Simulation summary

crystal	symmetry	system	theory	remark	result
Si-terminated PtSi(011) slab with one Ta atom substituted for Si in its uppermost atomic plane	-	b < a < c setting, Ta relaxes off-site	r²SCAN+rVV10 on rescaled rev-vdW-DF2 geometries	the same calculation in rev-vdW-DF2 missed its lab check on pure metals; a host atom moved far off its site	formation energy of substitutional Ta on the Si site (referenced to the elemental solids) 2.50 eV; energy of the impurity at this site relative to the same kind of site 5.1 Å deep (negative means more stable here) 0.56 eV
V⁻ + H channel of DEA to gaseous VH	-	-	ωB97M-V//ωB97X-D3(BJ)	not checked against measurements	thermodynamic energy threshold E_thr at 0 K 2.04 eV
adsorption layer of CH3O on the (210) facet of HfSi (silicon termination, cell edges b < c < a)	-	1.07 nm² of surface per periodic cell	rev-vdW-DF2	the surface itself rearranges	eΦ at an adsorbate coverage of 9.4 per nm² 2.97 eV; average QTAIM (Bader) charge per adsorbate at 9.4 nm⁻² -0.66 e
CHOH* on the Ni-terminated δ-Ni2Si(100) surface (axes b < a < c)	-	-	optB88-vdW//rev-vdW-DF2	the same calculation in rev-vdW-DF2 missed its lab check	E_form (ref. CH4(g), H2O(g), H2(g)) 1.57 eV
w-ZnO with 25% Mg on the cation sublattice, ordered as complete columns parallel to c	-	fully relaxed Zn36Mg12O48 supercell	PBEsol	not checked against measurements	c-axis longitudinal acoustic velocity with piezoelectric stiffening 6.62 km s⁻¹
the reaction CH2CH* → CH2C* + H* on Ru(10-15)	-	-	r²SCAN+rVV10//rev-vdW-DF2	not checked against measurements	ΔEr (each adsorbed species calculated separately) -0.69 eV
third intermediate in the aqueous cleavage of the Ge-O bond of Ge(OH)3-OSiH3 (a cluster model of SiGe's oxide) by two HF	-	3 further explicit waters, etchant at 1 mol/L, its parts already together, associative path; at this point: adduct	B3LYP-D4/C-PCM	-	Ge–O distance to the leaving group 1.836 Å
(10-12)[1-210] symmetric tilt grain boundary in AlB2-type TiB2	-	-	PBEsol	not checked against measurements	ideal work of separation 4.75 J/m2
clean Si(001)-(2×1) apart from the reaction site	-	reaction SiCl2* → SiCl* + Cl* (decomposition of an adsorbed fragment; the group's Cl moves to a surface Si atom that is bonded to its site) bridging neighbouring atoms of two dimers in one row (Si and Si), cell cross-section 2.36 nm² parallel to the surface	r²SCAN+rVV10	the saddle covers only part of the step	d(Cl–Si) at the TS (bond formed) 2.59 Å; R(Si-Cl) in the transition-state geometry, bond broken 2.24 Å; lower bound on the imaginary frequency of the transition state 70 cm^-1
aqueous cleavage of the Si-C bond of Si(OH)3-CH2OH (a cluster model of a low-k film, as made or after a plasma) by acid hydrolysis with H3O⁺	-	dissociative reaction path, 1 M etchant, 3 added explicit waters	ωB97M-V/SMD//B3LYP-D4	this method missed its lab check; probably too high, as the hydronium must stay beside the bond	Gibbs free energy barrier at 25 °C (largest rise from the reactants or any preceding minimum) 186.8 kJ/mol; log10 of the Eyring rate constant per bond (s⁻¹) at 25 °C and 1 M etchant -19.9; base-10 logarithm of the second-order rate constant per bond in L/(mol·s) from the Eyring equation at 25 °C and infinite dilution -19.9
amorphous In-Ga mixed oxide with a molar In-to-Ga ratio of 1:2	-	O atom (bonded to 2 In and 1 Ga; 2.69 Å from the defect) at an O vacancy holding one H (charge +1; as H on metal; the missing O was bonded to 2 In and 1 Ga; nearest metals Ga at 1.9 Å, In at 2.2 Å, In at 2.4 Å, Ga at 3.0 Å and Ga at 3.4 Å)	r2SCAN	not checked against measurements; a learned potential made the glass; without the cell's charged background, about 0.2 eV higher per unit of positive charge; with the core hole its sign may differ	initial-state O 1s core-level binding energy shift relative to the O average in the defect-free film 0.32 eV; O 1s binding energy shift in the initial-state approximation, relative to the same atom without the defect 0.20 eV
Pt	Fm-3m	Cl interstitial (Cl(i)), p(HCl) = p(H2) = 1 bar, assuming no compound formation	PBEsol on rescaled r²SCAN geometries	not checked against measurements; run without spin, though r2SCAN would give the crystal moments; the small cell strains the interstitial, raising its energy	log10 of the chlorine solubility (atoms per host atom) at 100 °C -91.5; log10 of the chlorine solubility (atoms per host atom) at 400 °C -53.0; log10 of the chlorine solubility (atoms per host atom) at 800 °C -35.2
gas-phase ion-pair formation e⁻ + NiCl2(py) → NiCl2⁻ + pyridine⁺ + e⁻	-	py: pyridine	ωB97M-V//ωB97X-D3(BJ)	not checked against measurements	thermodynamic energy threshold E_thr at 0 K 7.55 eV
CH3C(CH2)(CH3)N* dissociation to CH3C(CH3)N* + CH2* on Mo3Si(110)-Si	-	-	harmonic transition-state theory on rev-vdW-DF2	this method missed its lab check on barriers	log10 k_fwd (s⁻¹) at 200 °C -0.7; log10 k_fwd (s⁻¹) at 300 °C 1.7; log10 k_fwd (s⁻¹) at 400 °C 3.4; 300 °C reverse rate constant per site at unit coverages, log10(k/s⁻¹) 4.0
gas-phase reaction SbH2(OtBu) → SbH + tBuOH	-	-	r²SCAN-D4//PBE0-D3(BJ)	not checked against measurements; the products need a change of spin	enthalpy of activation, ΔH‡, at T = 298 K for one step 177.1 kJ/mol
low-density amorphous InGaZnO4 (5.24 g/cm³)	-	O atom (bonded to 1 In, 1 Ga and 1 Zn; 2.50 Å from the defect) at interstitial H (charge +1; as a hydroxyl; nearest metals Ga at 2.4 Å, Zn at 2.5 Å, In at 2.9 Å, Zn at 2.9 Å and Zn at 3.0 Å)	LAK on r²SCAN geometries	such values missed their lab check; a learned potential made the glass; includes a lasting rearrangement of the glass	¹⁷O quadrupolar coupling constant C_Q 4.55 MHz
bare W(110)	-	3-hexyne adsorbed, 1.13 nm² cell	r²SCAN+rVV10	-	molecular adsorption energy, E(surface + molecule) − E(surface) − E(molecule) -5.03 eV
P42/nmc Hf0.5Zr0.5O2 containing 4.69% uncompensated V_O per O site	-	zero external stress, random alloy modelled by one Hf16Zr16O61 SQS	r²SCAN+rVV10	not checked against measurements	one third of the trace of the optical dielectric tensor 5.62
Si2N2O	Cmc21	C on N's site next to interstitial H, charge -1, spin 1/2, about C1 symmetry, nucleus: Si with 1 O at 1.64 Å, 2 N at 1.73 to 1.74 Å and 1 C at 1.78 Å, 2.44 Å from the atom with the most spin	DD-PBE0 on HSE06 geometries	this charge is never the stable one; the isotropic part lacks core polarization	²⁹Si Fermi contact term -1.35 MHz; axial component b of the ²⁹Si hyperfine tensor (A∥ = a + 2b) -3.89 MHz
H-passivated 4H-SiC(0001) with one H atom per top-layer Si	-	reaction Si-H* + SiMe3(NMe2) → Si-NMe2* + SiHMe3 (SiMe3(NMe2) = (dimethylamino)trimethylsilane), cell footprint 0.98 nm²	r²SCAN+rVV10	on the hexagonally stacked one of this polytype's two terraces	dTS(Si–N) of the bond formed in the reaction 2.03 Å; dTS(Si–H) of the bond formed in the reaction 1.82 Å; Si–H separation at the saddle point for the bond that breaks 2.03 Å; lower bound on the imaginary frequency of the transition state 187 cm^-1
CCl2CCl + Cl⁺ + 2e⁻ channel in the electron ionization of gas-phase C2Cl4	-	parent molecule: tetrachloroethylene	ωB97M-V//ωB97X-D3(BJ)	-	thermodynamic energy threshold E_thr at 0 K 16.84 eV
amorphous In-Ga mixed oxide with a molar In-to-Ga ratio of 3:1	-	O atom (bonded to 1 In and 2 Ga at 1.84 to 2.08 Å), defect-free, melt-quenched sample 2	r2SCAN	such values missed their lab check; a learned potential made the glass	¹⁷O quadrupolar coupling constant C_Q 5.62 MHz; quadrupolar asymmetry parameter ηQ 0.10
bare (110) face of copper	-	tetrakis(dimethylamido)hafnium adsorbed on a full inhibitor layer of butanethiol (bound by BuSH → C4H9S* + ½ H2; 5.6 per nm²), 1.08 nm² slab cell, gas phase at 10 Pa	transition-state theory on r²SCAN+rVV10	not checked against measurements; with estimated vibrations	log10 θeq of the intact molecule at 250 °C, neglecting reactions -10.9
the intermediate in the aqueous cleavage of the Si-N bond of SiCl(OH)2-NHSiH3 (a cluster model of nitride with leftover Cl) by OH⁻	-	3 further explicit waters, etchant at 1 mol/L, associative path; at this point: adduct	B3LYP-D4/C-PCM	-	Si–N distance to the leaving group 1.735 Å